[an optimally tuned hybrid (PBE-based)] Ag2InBSe4 [I-4]: tuned short-range exact-exchange mixing parameter = 29.8 %, quadratic spread of the Wannier function used to tune the functional = 2.55 Å²
[the study of doping limits (r2SCAN, against HSE06's band edges)] monoclinic MgBi₄O₉ [P2/c, #13]: p-type pinning energy relative to the VBM = 1.59 eV
[DFT-HSE06] orthorhombic Y₂BaO₄ [Pnma, #62]: computed lowest direct bandgap = 4.84 eV
[DFT-r2SCAN] orthorhombic MnK₂As₂ [Ibam, #72]: heat of formation = -0.5 eV/atom
[r2SCAN+U] (210)-oriented tetragonal ZrCrSbO₆ surface [P4₂nm, #102] (remark: may be polar): specific surface energy = 1.6 J m-2
[DFT-r2SCAN] (103)-oriented tetragonal Ni₂NdAs₂ surface [I4/mmm, #139]: r²SCAN adsorption energy of F = -1.308 eV
[DFT-r2SCAN] (0001)-oriented rhombohedral Hf₈C₅ surface [R3̄m, #166]: specific surface energy = 2.5 J m-2
[DFT-r2SCAN] monoclinic Cr₂Sm₂C₃ [C2/m, #12]: crystallographic density D_x = 7.40 g/cm^3, ΔE vs. competing phases = 10 meV/atom, N(E_F) = 0.49 per eV per atom
[r2SCAN+rVV10] BaSrPb2O6 [Pmc21]: magnetic moment per atom = 0.0 μB per atom
[DD-RSH-CAM with spin-orbit coupling] CdZn3O4 [P3m1]: computed difference between the lowest direct and fundamental band gaps (E_dir − E_g) in DD-RSH-CAM = 0.00 eV
[DFT (LDA)] Zr3O [R32], (10-10) surface: work function Φ = 3.4 eV
[DFT-r2SCAN] (001)-oriented orthorhombic GaPt₂Sr₃ surface [Pnma, #62]: specific surface energy = 0.6 J m-2
[RPBE] (012)-oriented monoclinic BiTl surface [P2₁/m, #11] (remark: perhaps lowered by a distortion): specific surface energy = 0.1 J m-2
[DFT-r2SCAN] tetragonal Na₂BrCl [P4/mmm, #123]: crystallographic density D_x = 2.76 g/cm^3, ΔE vs. competing phases = 13 meV/atom, cohesive energy E_c = 3.14 eV/atom
[DFT-r2SCAN] perovskite MoCaO₃: crystallographic density D_x = 5.16 g/cm^3, ΔE vs. competing phases = 35 meV/atom, cohesive energy E_c = 5.86 eV/atom [measured: density = 5.171 g/cm³ (perovskite type, X-ray cell volume)]
[DFT-r2SCAN] ScHf3N [Pmn21], dilute Au solute: ΔH_sol(Au) = 0.10 eV, Au dissolution enthalpy under solute-saturated conditions = 2.24 eV, change in supercell volume due to one Au atom = -5.5 Å^3